With LAK on r2SCAN geometries, we obtain for an O atom (bonded to 1 In and 3 Ga at 1.88 to 2.62 Å) in amorphous InGaZnO4 of low density (5.53 g/cm³) (defect-free, quenched sample 7) (remark: such values missed their lab check; a learned potential made the glass; the sign means little, as η is near 1) a ¹⁷O quadrupolar coupling constant C_Q of -3.47 MHz.